Calculated properties

At the TASK level, an N vacancy decorated with 2 H atoms in the interfacial region of Si3N4 on Si(001) (2.1 Å into the amorphous Si3N4 from interface 1) (remark: one site in one model; a metastable level in HSE06; the same calculation in HSE06 missed its lab check) shows a Fermi energy relative to the Si VBM at which charge states +1 and 0 are equally stable of 0.19 eV.
At the HISS level, interstitial Si near the interface of HfO2/SiO2 on Si(001) (2.6 Å into the amorphous SiO2 from interface 1, the upper (001) face of Si against SiO2, bonded to 2 O at charge +2, bonded to 1 O + 2 Si at charge -2) (remark: one site in one model; one charge is only metastable; includes a wider rearrangement of the stack; the defect moves or rebonds away from this site; not converged with the cell's size; the same calculation in HSE06 missed its lab check) shows a Fermi energy relative to the Si VBM at which charge states -1 and -2 are equally stable of 1.80 eV.
At the r2SCAN level, a regular Si-Si bond with added H and Cl near the interface of Si4O5N2 on Si(001) (1.0 Å into the Si from interface 1) (remark: one site in one model; one charge is only metastable; the defect moves or rebonds away from this site; its rebonding leaves an atom further out short of a bond; the same calculation in HSE06 missed its lab check) shows a Fermi energy relative to the Si VBM at which charge states 0 and -1 are equally stable of 1.74 eV.
According to r2SCAN, N replacing Si near the interface of HfO2 on Si(001) (1.8 Å into the Si from interface 1, the upper (001) face of Si against HfO2) (remark: one site in one model; a metastable level in HSE06; includes a wider rearrangement of the stack; its rebonding leaves an atom further out short of a bond; the same calculation in HSE06 missed its lab check) has a Fermi energy relative to the Si VBM at which charge states -2 and -3 are equally stable of 0.62 eV.
At the r2SCAN level, a Si vacancy near the interface of Si2N2O on Si(001) (3.5 Å into the Si from interface 1) (remark: one site in one model; one charge is only metastable; a broken-symmetry spin state; the same calculation in HSE06 missed its lab check) shows a Fermi energy relative to the Si VBM at which charge states +1 and 0 are equally stable of -0.12 eV.
At the r2SCAN level, a Si vacancy near the interface of SiO2 on Si(001) (model 3) (0.5 Å into the Si from interface 1, at a site bonded to 4 Si) (remark: one site in one model; one charge is only metastable; includes a wider rearrangement of the stack; its rebonding leaves an atom further out short of a bond; the same calculation in HSE06 missed its lab check) shows a Fermi energy relative to the Si VBM at which charge states 0 and -2 are equally stable of 1.56 eV and a Fermi energy relative to the Si VBM at which charge states -1 and -2 are equally stable of 1.56 eV.
At the HSE06 level, an O vacancy near the interface of Hf0.5Zr0.5O2/SiO2 on Si(001) (2.6 Å into the amorphous SiO2 from interface 4, the lower (001) face of Si against SiO2, at a site bonded to 2 Si) (remark: one site in one model; includes a wider rearrangement of the stack; not converged with the cell's size; this method missed its lab check) shows a Fermi energy relative to the Si VBM at which charge states +2 and 0 are equally stable of 0.02 eV, an Ec − E(+2/0), Si of 1.11 eV, a (+2/0) charge transition level above the VBM of amorphous Hf0.5Zr0.5O2 of 3.30 eV, an EC − Et (+2/0, a-Hf0.5Zr0.5O2) of 2.00 eV, a (+2/0) charge transition level above the VBM of amorphous SiO2 of 3.83 eV and an EC − Et (+2/0, a-SiO2) of 3.64 eV.
According to HSE06, an O vacancy near the interface of ZrO2/SiO2 on Si(001) (2.8 Å into the amorphous ZrO2 from interface 3, the second interface of SiO2 with ZrO2, at a site bonded to 4 Zr) (remark: one site in one model; one charge is only metastable; the glass itself may hold the carrier; the defect moves or rebonds away from this site; a lower structure may be missing; this method missed its lab check) has a Fermi energy relative to the Si VBM at which charge states +2 and +1 are equally stable of 1.16 eV, an Ec − E(+2/+1), Si of -0.04 eV, a (+2/+1) charge transition level above the VBM of amorphous ZrO2 of 4.41 eV, an EC − Et (+2/+1, a-ZrO2) of 0.65 eV, a (+2/+1) charge transition level above the VBM of amorphous SiO2 of 5.01 eV and an EC − Et (+2/+1, a-SiO2) of 2.46 eV.